Calculated properties

r²SCAN+rVV10 gives a Se vacancy with added 2 F near the interface of amorphous HfO2 on monolayer WSe2 (1.6 Å into the monolayer WSe2 from interface 1) (remark: one site in one model; shallow levels aren't counted) a stable charge with the Fermi level at the VBM of monolayer WSe2 of 0.00 e and a stable charge with the Fermi level at the CBM of monolayer WSe2 of -2 e.